Simulation summary

Formula	Space group	Functional	Formation energy [eV/atom]
thorium rhodium boride (Th<sub>2</sub>RhB<sub>10</sub>)	Pbam, No. 55	DFT-r2SCAN	-0.7
Sr<sub>6</sub>PtZn<sub>2</sub> intermetallic	P2<sub>1</sub>/c, No. 14	DFT-r2SCAN	-0.3
TlNbH2Cl8	P-1	r²SCAN+rVV10	-1.2
Ce<sub>4</sub>NiOS<sub>6</sub>	P6<sub>3</sub>mc, No. 186	DFT-r2SCAN	-2.3
TiWMnFe	F-43m	DFT-r2SCAN	0.0
Mo<sub>2</sub>Pd<sub>3</sub> intermetallic	I4/mmm, No. 139	DFT-r2SCAN	0.0
barium iron neptunium oxide (BaFeNpO<sub>5</sub>)	C2/c, No. 15	r²SCAN+U	-2.8
PbInS<sub>2</sub>Br	P2<sub>1</sub>/m, No. 11	r²SCAN+rVV10	-0.8